Formula & Symmetry & Method & Result \\
\hline
Ba2ZnBiP & P21/m & r²SCAN+rVV10 & avg. Bader vol. (Ba) 30.6 Å^3; avg. Bader vol. (Zn) 21.6 Å^3; avg. Bader vol. (Bi) 53.6 Å^3; avg. Bader vol. (P) 36.3 Å^3 \\
C13H14O4 & P-1, no. 2 & r²SCAN+rVV10 & effective hole mass at 12 degrees from the direction perpendicular to the a–c plane 3.1 m0; effective mass of holes at 11° to the a-axis 11 m0; m* of holes at 5° from the normal to (001) 42 m0 \\
SrMgSb2 & Pnma, no. 62 & r²SCAN+rVV10 & ε″ (interband, 3 eV) 14; ε″ (interband, 5 eV) 8.5 \\
EuSbO4 & P2_1/c, no. 14 & HSE06 & theoretical E_g 3.54 eV \\
ScGe & Cmcm, no. 63 & r2SCAN & shear modulus 63.7 GPa; Young's modulus 157 GPa; lateral contraction ratio ν 0.23; volumetric mass density 5.12 g/cc; inverse volume compressibility 97.5 GPa; A^U 0.87 \\
ordered Ba0.5Sr3.5CoFe3O12 & Amm2, no. 38 & r²SCAN+U & mean Bader charge on barium atoms 1.57 e; mean Bader charge on strontium atoms 1.64 e; mean Bader charge on cobalt atoms 1.76 e; mean Bader charge on iron atoms 1.96 e; mean Bader charge on oxygen atoms -1.18 e \\
K4CdPd3O8 & C2/m, no. 12 & r2SCAN & main component V_zz of the EFG tensor at Cd 24.6 ×10²¹ V/m²; Cd quadrupolar asymmetry parameter η_Q 0.23 \\
MnSn2F6 & C2/c, no. 15 & HSE06 & theoretical E_g 4.60 eV \\